Calculated properties

Task: estimate the ωB97M-V/SMD//B3LYP-D4 result for the Si-C bond-breaking step in wet etching of low-k SiCOH (modeled by the Si(OSiH3)(OH)2-CH3 cluster) by HF in water (3 extra explicit H2O, [etchant] = 1 M, associative pathway) (remark: this method missed its lab check).
Answer: gas-phase electronic term ΔE‡_gas of the Gibbs energy of activation at 25 °C 111.8 kJ/mol, implicit-solvent correction to the activation free energy at 25 °C -5.0 kJ/mol, zero-point energy contribution to the Gibbs free energy of activation at 25 °C 3.1 kJ/mol, thermal enthalpy contribution to the Gibbs free energy of activation at 25 °C -1.0 kJ/mol and −TΔ‡S (25 °C) 53.6 kJ/mol

Task: estimate the ωB97M-V/SMD//B3LYP-D4 result for water-induced Si–O bond scission in aqueous SiF3-OSi(OH)3 (a molecular model of SiO2) (neat H₂O, associative path, 3 added explicit H₂O) (remark: this method missed its lab check).
Answer: gas-phase electronic term ΔE‡_gas of the Gibbs energy of activation at 25 °C 46.8 kJ/mol, implicit-solvent correction to the activation free energy at 25 °C -79.4 kJ/mol, zero-point energy contribution to the Gibbs free energy of activation at 25 °C 6.0 kJ/mol, thermal enthalpy contribution to the Gibbs free energy of activation at 25 °C -6.1 kJ/mol and −TΔ‡S (25 °C) 59.9 kJ/mol

Task: estimate the ωB97M-V/SMD//B3LYP-D4 result for the Si(OH)-Si + HF2⁻ reaction in water (Si–Si cleavage below the dimer, H-capped Si9 cluster of Si(100)) (3 extra explicit H2O, [etchant] = 1 M, associative pathway) (remark: this method missed its lab check).
Answer: gas-phase electronic term ΔE‡_gas of the Gibbs energy of activation at 25 °C -100.7 kJ/mol, implicit-solvent correction to the activation free energy at 25 °C 110.8 kJ/mol, zero-point energy contribution to the Gibbs free energy of activation at 25 °C -7.9 kJ/mol, thermal enthalpy contribution to the Gibbs free energy of activation at 25 °C 0.4 kJ/mol and −TΔ‡S (25 °C) 54.1 kJ/mol

Task: estimate the ωB97M-V/SMD//B3LYP-D4 result for the aqueous cleavage of the Si-O bond of Si(OH)3-OAs(OH)2 (a cluster model of arsenic-doped oxide) by F⁻ (3 extra explicit H2O, [etchant] = 1 M, associative pathway) (remark: this method missed its lab check).
Answer: gas-phase electronic term ΔE‡_gas of the Gibbs energy of activation at 25 °C -132.6 kJ/mol, implicit-solvent correction to the activation free energy at 25 °C 97.5 kJ/mol, zero-point energy contribution to the Gibbs free energy of activation at 25 °C 15.6 kJ/mol, thermal enthalpy contribution to the Gibbs free energy of activation at 25 °C -5.1 kJ/mol and −TΔ‡S (25 °C) 67.0 kJ/mol

Task: estimate the ωB97M-V/SMD//B3LYP-D4 result for F⁻-mediated Si–Si scission of Si(GeH3)(SiH3)(OH)-SiH3 (a cluster representing SiGe) in aqueous medium (3 extra explicit H2O, [etchant] = 1 M, associative pathway) (remark: this method missed its lab check).
Answer: gas-phase electronic term ΔE‡_gas of the Gibbs energy of activation at 25 °C -112.5 kJ/mol, implicit-solvent correction to the activation free energy at 25 °C 103.6 kJ/mol, zero-point energy contribution to the Gibbs free energy of activation at 25 °C 10.8 kJ/mol, thermal enthalpy contribution to the Gibbs free energy of activation at 25 °C -4.7 kJ/mol and −TΔ‡S (25 °C) 67.5 kJ/mol

Q: What does ωB97M-V/SMD//B3LYP-D4 give for water attack on Si(OH)3-OH with Si–O bond rupture under aqueous conditions (neat H₂O, associative path, 3 added explicit H₂O) (remark: this method missed its lab check)?
A: The gas-phase electronic term ΔE‡_gas of the Gibbs energy of activation at 25 °C is 8.6 kJ/mol, the implicit-solvent correction to the activation free energy at 25 °C is 19.2 kJ/mol, the zero-point energy contribution to the Gibbs free energy of activation at 25 °C is 16.4 kJ/mol, the thermal enthalpy contribution to the Gibbs free energy of activation at 25 °C is -5.9 kJ/mol and the −TΔ‡S (25 °C) is 54.9 kJ/mol.

Task: estimate the ωB97M-V/SMD//B3LYP-D4 result for aqueous Ge-H bond breaking on germanium (GeH(GeH3)2-H cluster) with H3PO4 as the etching species (with 3 extra water molecules treated explicitly, 1 mol L⁻¹ etchant, direct pathway involving no adduct) (remark: this method missed its lab check; ωB97M-V's barriers for Ge and SiGe are far above those from measured etch rates).
Answer: gas-phase electronic term ΔE‡_gas of the Gibbs energy of activation at 25 °C 41.6 kJ/mol, implicit-solvent correction to the activation free energy at 25 °C 55.0 kJ/mol, zero-point energy contribution to the Gibbs free energy of activation at 25 °C -2.6 kJ/mol, thermal enthalpy contribution to the Gibbs free energy of activation at 25 °C 0.0 kJ/mol and −TΔ‡S (25 °C) 56.5 kJ/mol

Q: What does ωB97M-V/SMD//B3LYP-D4 give for the breaking of the silicon–silicon bond in Si(GeH3)2(OH)-SiH3 (a molecular model of SiGe) by the OH⁻ ion in water (3 extra explicit H2O, [etchant] = 1 M, associative pathway) (remark: this method missed its lab check)?
A: The gas-phase electronic term ΔE‡_gas of the Gibbs energy of activation at 25 °C is 20.3 kJ/mol, the implicit-solvent correction to the activation free energy at 25 °C is 28.6 kJ/mol, the zero-point energy contribution to the Gibbs free energy of activation at 25 °C is -1.4 kJ/mol, the thermal enthalpy contribution to the Gibbs free energy of activation at 25 °C is -5.7 kJ/mol and the −TΔ‡S (25 °C) is 14.6 kJ/mol.

Task: estimate the ωB97M-V/SMD//B3LYP-D4 result for the reaction in which H3PO4 cleaves the Ti–N bond of Ti(OH)3-NHTi(OH)3, a model fragment of an oxidised titanium nitride surface, in an aqueous medium (3 additional explicit H₂O, etchant at 1 mol L⁻¹, path starting with binding of the new group at the metal center) (remark: this method missed its lab check; the metal has fewer neighbors than in many solids, so may react far more easily than its film; the metal may hold too few waters; ωB97M-V's barriers on metals are below measured ones; forms with a further bridge, which can be much lower, were left out).
Answer: gas-phase electronic term ΔE‡_gas of the Gibbs energy of activation at 25 °C 18.2 kJ/mol, implicit-solvent correction to the activation free energy at 25 °C 44.8 kJ/mol, zero-point energy contribution to the Gibbs free energy of activation at 25 °C -17.3 kJ/mol, thermal enthalpy contribution to the Gibbs free energy of activation at 25 °C 1.9 kJ/mol and −TΔ‡S (25 °C) -5.8 kJ/mol

Q: What does ωB97M-V/SMD//B3LYP-D4 give for the splitting of the silicon–nitrogen bond of Si(OH)2-NH in the Si(OH)2NH(SiH2NH) ring, a molecular model of silicon nitride, on reaction with OH⁻ in water (3 extra explicit H2O, [etchant] = 1 M, associative pathway) (remark: this method missed its lab check; ωB97M-V's Si-N barriers are far below those from measured etch rates)?
A: The gas-phase electronic term ΔE‡_gas of the Gibbs energy of activation at 25 °C is 29.4 kJ/mol, the implicit-solvent correction to the activation free energy at 25 °C is 15.9 kJ/mol, the zero-point energy contribution to the Gibbs free energy of activation at 25 °C is -6.1 kJ/mol, the thermal enthalpy contribution to the Gibbs free energy of activation at 25 °C is -2.1 kJ/mol and the −TΔ‡S (25 °C) is 4.7 kJ/mol.

Q: What does ωB97M-V/SMD//B3LYP-D4 give for aqueous germanium–germanium bond oxidation in the GeH(GeH3)2–GeH3 cluster model of Ge with peracetic acid as the oxidant (extra explicit H2O: 3, etchant: 1 mol/L, mechanism: one-step oxidation) (remark: this method missed its lab check; B3LYP-D4 and ωB97M-V disagree, so the saddle may be misplaced; probably too high, as this functional overestimates saddles with a long O-O bond; ωB97M-V's barriers for Ge and SiGe are far above those from measured etch rates)?
A: The gas-phase electronic term ΔE‡_gas of the Gibbs energy of activation at 25 °C is 109.2 kJ/mol, the implicit-solvent correction to the activation free energy at 25 °C is -11.2 kJ/mol, the zero-point energy contribution to the Gibbs free energy of activation at 25 °C is -1.7 kJ/mol, the thermal enthalpy contribution to the Gibbs free energy of activation at 25 °C is 4.0 kJ/mol and the −TΔ‡S (25 °C) is 48.3 kJ/mol.

Q: What does ωB97M-V/SMD//B3LYP-D4 give for the aqueous oxidation of the Si-Ge bond of SiH(GeH3)F-GeH3 (a cluster model of SiGe) by peracetic acid (3 further explicit waters, etchant at 1 mol/L, multistep oxidation) (remark: this method missed its lab check; ωB97M-V's barriers for Ge and SiGe are far above those from measured etch rates)?
A: The gas-phase electronic term ΔE‡_gas of the Gibbs energy of activation at 25 °C is 71.3 kJ/mol, the implicit-solvent correction to the activation free energy at 25 °C is -51.1 kJ/mol, the zero-point energy contribution to the Gibbs free energy of activation at 25 °C is 0.5 kJ/mol, the thermal enthalpy contribution to the Gibbs free energy of activation at 25 °C is -1.2 kJ/mol and the −TΔ‡S (25 °C) is 57.5 kJ/mol.